First-principles data

When F$_7$GaGe (space group P2$_1$/c) (NSP calculation) is calculated with r2SCAN+U+rVV10, the volume per atom is 11.2 Å^3/atom.

When Mn$_5$S$_8$ (space group C2/m) is calculated with r2SCAN+rVV10, the density is 3.81 g/cc, the energy relative to the most stable decomposition products is 25 meV per atom, the cohesion energy is 4.09 eV per atom and the N(E$_F$) is 0.36 per eV per atom.

When In$_3$Rh (space group P4$_2$/mnm) is calculated with DFT-r2SCAN, the elastic shear modulus is 49 GPa and the E is 125 GPa.

When Ga$_2$Ge$_2$Ta (space group Pnma) is calculated with DFT-r2SCAN, the net magnetic moment μ is 0.00 Bohr magnetons per atom.